[DFT (r2SCAN)] Sr3RuO6 (space group R-3): E_form = -2.31 eV/atom
[r2SCAN + SOC] galena (PbS) (space group Fm-3m), electrons (remark: The undoped crystal's own electrons and holes change the coefficient by 10 μV/K or more up to 10¹⁸ per cm³ at 300 K, up to 10¹⁹ at 600 K and up to 10¹⁹ at 900 K, and the second set's often at heavier doping and lower temperature too. Those values hang on the gap, and on giving electrons and holes the same relaxation time. r2SCAN usually makes a gap too narrow. HSE06 gives these bands a gap of 0.29 eV): maximum PF/τ at room temperature = 5.1 ×10¹⁰ W/(m K² s), maximum PF/τ at 600 K = 21 ×10¹⁰ W/(m K² s), maximum PF/τ at 900 K = 46 ×10¹⁰ W/(m K² s)
[r2SCAN+rVV10 and PBEsol+U] tetragonal AgMn2InTe4 (space group I-42m, no. 121): maximum longitudinal piezoelectric coefficient e_33* = 0.06 C/m², effective d_33 along the optimum direction = 1.8 pC/N, maximum shear piezoelectric response d_shear = 3.8 pC/N, absolute hydrostatic piezoelectric constant d_h = 0.0 pC/N, largest longitudinal open-circuit electric field per unit uniaxial stress = 19.0 mV m/N, highest thickness coupling coefficient k_t² = 0.1 %
[DFT (r2SCAN)] tetragonal NaLi3GeO4 (space group I4_1/a, no. 88): u_rms,∥c(Na, 298 K) = 0.158 Å, root-mean-square displacement of sodium perpendicular to the c axis at 298 K = 0.126 Å, u_rms,∥c(Li, 298 K) = 0.103 Å, root-mean-square displacement of lithium perpendicular to the c axis at 298 K = 0.115 Å, u_rms,∥c(Ge, 298 K) = 0.074 Å, root-mean-square displacement of germanium perpendicular to the c axis at 298 K = 0.074 Å
[r2SCAN + SOC] LiNbO3-type ZnGeO3, hole carriers: Seebeck coefficient α for a doping density of 1e+18/cm³ at 900 K = 840 μV K⁻¹, Seebeck coefficient α for a doping density of 1e+19/cm³ at 900 K = 642 μV K⁻¹, Seebeck coefficient α for a doping density of 1e+20/cm³ at 900 K = 443 μV K⁻¹, Seebeck coefficient α for a doping density of 1e+21/cm³ at 900 K = 247 μV K⁻¹
[DFT (r2SCAN)] tetragonal LaAgOS (space group P4/nmm, no. 129): Froehlich coupling parameter of the electron polaron = 1.47, electron-polaron binding energy E_b = 56 meV, electron-polaron mass m_pol = 0.50 m_0, valence-band Fröhlich constant = 2.21, h⁺ polaron binding energy = 86 meV, polaron effective mass m_p* (holes) = 1.3 m_0
[r2SCAN + SOC] monoclinic La3SbO3 (space group C2/m, no. 12), electron transport (remark: The undoped crystal's own electrons and holes change the coefficient by 10 μV/K or more up to 10¹⁹ per cm³ at 900 K, and the second set's often at heavier doping and lower temperature too. Those values, of which some even have their sign reversed, hang on the gap, and on giving electrons and holes the same relaxation time. r2SCAN usually makes a gap too narrow. HSE06 gives these bands a gap of 1.26 eV): Seebeck coefficient α for a doping density of 1e+18/cm³ at 900 K = 212 μV K⁻¹, Seebeck coefficient α for a doping density of 1e+19/cm³ at 900 K = -502 μV K⁻¹, Seebeck coefficient α for a doping density of 1e+20/cm³ at 900 K = -363 μV K⁻¹, Seebeck coefficient α for a doping density of 1e+21/cm³ at 900 K = -176 μV K⁻¹
[r2SCAN + SOC] trigonal BaPtTeO6 (space group P312, no. 149), hole carriers (remark: The holes are so heavy that they may hop rather than move in bands, which the calculation assumes): maximum PF/τ at room temperature = 8.2 ×10¹⁰ W/(m K² s), maximum PF/τ at 600 K = 11 ×10¹⁰ W/(m K² s), maximum PF/τ at 900 K = 10 ×10¹⁰ W/(m K² s)
[DFT (r2SCAN)] scheelite-type YAsO4 (space group I4_1/a, no. 88): rms atomic displacement of yttrium per Cartesian direction at 0 K = 0.034 Å, rms atomic displacement of arsenic per Cartesian direction at 0 K = 0.032 Å, rms atomic displacement of oxygen per Cartesian direction at 0 K = 0.054 Å
[DFT (r2SCAN)] monoclinic Ni3PtSi4 (space group P2_1/m, no. 11): lattice vibrational free energy at 50 K = 45 meV per atom, lattice vibrational free energy at 100 K = 44 meV per atom, lattice vibrational free energy at 200 K = 32 meV per atom, lattice vibrational free energy at 298 K = 10 meV per atom, lattice vibrational free energy at 600 K = -96 meV per atom, lattice vibrational free energy at 1000 K = -294 meV per atom
[DFT (r2SCAN)] tetragonal La2ZnTi2O8 (space group P-4m2, no. 115): maximum longitudinal piezoelectric coefficient e_33* = 0.20 C/m², effective d_33 along the optimum direction = 1.6 pC/N, maximum shear piezoelectric response d_shear = 3.5 pC/N, absolute hydrostatic piezoelectric constant d_h = 0.0 pC/N, largest longitudinal open-circuit electric field per unit uniaxial stress = 7.8 mV m/N, highest thickness coupling coefficient k_t² = 0.1 %
[DFT (r2SCAN)] orthorhombic AuGa (space group Pnma, no. 62): rms atomic displacement of gold per Cartesian direction at 0 K = 0.037 Å, rms atomic displacement of gallium per Cartesian direction at 0 K = 0.046 Å